[ωB97X-D3(BJ)] gas-phase reaction between CrO2Cl2 and SiH2 yielding the insertion product CrO2(SiH2Cl)Cl: Cr-Cl distance (reacting bond in the first reactant) = 2.11 Å, Cr-Cl Mayer bond order (reacting bond in the first reactant) = 1.05, Hirshfeld charge on the Cr in the first reactant = 0.70 e